amorphous Ge–As–Se (25 at.% Ge, 10 at.% As and 65 at.% Se); r2SCAN+rVV10 (remark: a learned potential made the glass; this method failed its lab check; its conductivities tend to be low); Allen-Feldman thermal conductivity at 300 K: 0.144 W/(m K); thermal diffusivity at 300 K: 0.113 mm²/s
amorphous Sn-Zn-O (cation ratio Sn:Zn = 61:39); r2SCAN+rVV10 (remark: a learned potential made the glass; this method failed its lab check; its conductivities tend to be low); Allen-Feldman thermal conductivity at 300 K: 0.815 W/(m K); thermal diffusivity at 300 K: 0.316 mm²/s
amorphous silicon potassium oxide (K/(Si+K) = 0.12); r2SCAN+rVV10 (remark: a learned potential made the glass; the cells have voids; this method failed its lab check; its conductivities tend to be low); Allen-Feldman thermal conductivity at 300 K: 0.822 W/(m K); thermal diffusivity at 300 K: 0.507 mm²/s
amorphous SiAlMgOx (Si:Al:Mg = 56:36:8); r2SCAN+rVV10 (remark: a learned potential made the glass; this method failed its lab check; its conductivities tend to be low); Allen-Feldman thermal conductivity at 300 K: 1.01 W/(m K); thermal diffusivity at 300 K: 0.514 mm²/s
amorphous SiLaNbBiOx (Si:La:Nb:Bi = 43:24:19:14); r2SCAN+rVV10 (remark: a learned potential made the glass; this method failed its lab check; its conductivities tend to be low); Allen-Feldman thermal conductivity at 300 K: 0.584 W/(m K); thermal diffusivity at 300 K: 0.293 mm²/s
amorphous TaSiHfOx (Ta:Si:Hf = 58:25:17); r2SCAN+rVV10 (remark: a learned potential made the glass; this method failed its lab check; its conductivities tend to be low); Allen-Feldman thermal conductivity at 300 K: 0.594 W/(m K); thermal diffusivity at 300 K: 0.295 mm²/s
amorphous Zn58Ge22In14Sn6 oxide; r2SCAN+rVV10 (remark: a learned potential made the glass; this method failed its lab check; its conductivities tend to be low); Allen-Feldman thermal conductivity at 300 K: 0.719 W/(m K); thermal diffusivity at 300 K: 0.282 mm²/s
amorphous aluminum magnesium oxide (Mg/(Al+Mg) = 0.14); r2SCAN+rVV10 (remark: a learned potential made the glass; this method failed its lab check; its conductivities tend to be low); Allen-Feldman thermal conductivity at 300 K: 1.54 W/(m K); thermal diffusivity at 300 K: 0.614 mm²/s